Simulation summary

[r2SCAN] MgNiFe4O8 [C2/m]: Curie point temperature = 714 K, magnetic ordering temperature in the mean-field approximation = 992 K, TCW = -1100 K, energy span of the magnon dispersion = 145 meV, spin-wave stiffness coefficient = 2090 meV Å², Aex = 11 pJ/m
[r2SCAN] BiAl(BO3)2 [C2, No. 5], at 300 K: phonon frequency at 90% of cumulative κ_lat (grain size 100 nm) = 293 cm-1
[r2SCAN with HSE06 band edges] Mg3ZnO4 [P4/mmm], Gd on Zn's site, in the growth that favours it most: formation energy (charge +1, Fermi level at VBM) = -0.69 eV, formation energy (charge 0, Fermi level at VBM) = 3.80 eV
[r2SCAN with HSE06 band edges] Zn2As2O7 [C2/c, No. 15], Mo substituting for As, site 8f at 0.07 0.48 0.87, in the growth that favours it most: formation energy with the Fermi level at midgap = -0.11 eV
[r2SCAN] ZrOsSi [Pnma, No. 62]: Os NQCC (absolute value) = 241 MHz, max. NQR freq. (Os) = 134 MHz
[r2SCAN + SOC] rhombohedral Sb2Te3 (remark: The undoped crystal's own electrons and holes change the coefficient by 10 μV/K or more up to 10¹⁸ per cm³ at 300 K, up to 10¹⁹ at 600 K and up to 10²⁰ at 900 K, and the second set's often at heavier doping and lower temperature too. Those values hang on the gap, and on giving electrons and holes the same relaxation time. r2SCAN usually makes a gap too narrow. HSE06 gives these bands a gap of 0.04 eV): intrinsic Seebeck coefficient along the a axis at room temperature = 3 μV/K
[r2SCAN] La12Co6Te [Im-3, No. 204]: TCW = 124 K
[r2SCAN] FeZnAl2 [P4/mmm, No. 123]: maximum spin-wave velocity = 190 km/s
[GW (G0W0 from r2SCAN)] Cu2MgSnS4 [I-42m, No. 121]: calculated energy gap = 1.45 eV; vs experiment: band gap 1.6 eV
[r2SCAN] Zr2PtCu [Amm2, No. 38]: NN Pt–Cu separation = 2.70 Å, NN Zr–Cu separation = 2.78 Å, NN Zr–Pt separation = 2.79 Å
[r2SCAN+rVV10 shifted to the HSE06 gap] FrHgPo [Immm]: direct absorption edge (α = 10 μm⁻¹) = 1.44 eV
[r2SCAN] Ba2Pt2Au [C2/c, No. 15], Au-197 Moessbauer spectrometry: electric quadrupole splitting at the gold nucleus = -3.31 mm/s, Vzz at the Au nucleus = -31.2 ×10²¹ V/m², electric field gradient asymmetry η at the gold nucleus = 0.06
[r2SCAN + SOC] TiFe6Ga [Cmmm, No. 65]: MCA constant = 0.24 MJ/m³, E_MCA = 0.025 meV per magnetic atom, anisotropy field Ba = 0.38 T, hardness parameter κ = 0.35, theoretical (BH)_max = 363 kJ/m³
[r2SCAN] YAuSi3 [P2/m, No. 10]: Vzz at the Au nucleus = -17.8 ×10²¹ V/m², electric field gradient asymmetry η at the gold nucleus = 0.09, Au NQCC (absolute value) = 236 MHz, max. NQR freq. (Au) = 118 MHz
[HSE06] Y3CoAlS7 [P63], (11-20) surface, ending in Y over YS, from the bulk band edges: surface ionization potential (IP) = 5.02 eV
[r2SCAN + SOC] NaCrGe2O6 pyroxene: Cr orbital moment for magnetization along [0.05 0 1] = -0.027 μ_B
[r2SCAN] AgFeCr4Se8 [F-43m]: Curie point temperature = 265 K, magnetic ordering temperature in the mean-field approximation = 438 K, TCW = -180 K, energy span of the magnon dispersion = 112 meV, spin-wave stiffness coefficient = 214 meV Å², Aex = 2.0 pJ/m
[r2SCAN + SOC] TaWNi14 [P4/mmm, No. 123]: m_orb(W) for M ∥ b = 0.002 μ_B, μ_orb of W (spins ∥ a) = 0.001 μ_B
[r2SCAN+rVV10] Fd-3m Ge(100) on I-42d MgGeP2(001) (remark: this method missed its lab check): conduction band offset of Ge with respect to MgGeP2 = -0.27 eV
[r2SCAN] BaPbSn [P3m1, No. 156]: electronic density of states N(EF) with SO coupling = 0.017 per eV per atom
[r2SCAN] RuIr2 [I4/mmm, No. 139], Ir-193 Moessbauer spectrometry: electric quadrupole splitting at the iridium nucleus = 0.30 mm/s, Vzz at the Ir nucleus = 1.95 ×10²¹ V/m², electric field gradient asymmetry η at the iridium nucleus = 0.00
[r2SCAN + SOC] Fe3GaSn2 [P6/mmm, No. 191]: m_orb(Fe) for M ∥ c = 0.066 μ_B, m_orb(Ga) for M ∥ c = -0.001 μ_B, μ_orb of Fe (spins ∥ a) = 0.070 μ_B, μ_orb of Ga (spins ∥ a) = -0.003 μ_B
[r2SCAN+rVV10 with HSE06 band edges] rhombohedral Al2O3(0001)/cubic PbTe(111) heterostructure (remark: this method missed its lab check): conduction band offset of Al2O3 with respect to PbTe = 5.65 eV
[r2SCAN] Ag3VTe4 [P-43m, No. 215]: powder d_eff = 1.24 pm/V, max. d_SHG (all polarizations parallel) = 1.70 pm/V